Calculated properties

Calculations on a N substitutional on O (NO) in monoclinic HfO<sub>2</sub> (O site surrounded by 3 Hf atoms averaging 2.08 Å away, m<sub>tot</sub>(q = 0) = 1 μB, m<sub>tot</sub>(q = -1) = 0 μB, q = -1 not in its ground-state configuration) with DFT (r2SCAN) (remark: one charge is never the lowest (negative U); such values missed their lab check) yield an emission width at 0 K (electron capture at charge 0) of 0.51 eV.